DFT results

Q: What does PBE give for monoclinic Ru2NbHfO8 in C2/m, no. 12?
A: The mean distance from the Ru site to its 6 nearest neighbours is 2.020 Å.

Task: estimate the PBEsol result for monoclinic RuTiCN in Cm, no. 8.
Answer: mean distance from the Ru site to its 6 nearest neighbours 2.141 Å

Task: estimate the PBE result for monoclinic H2PbRu2As2O10 in C2/m, no. 12 (remark: not the ground state).
Answer: mean distance from the Ru site to its 6 nearest neighbours 2.051 Å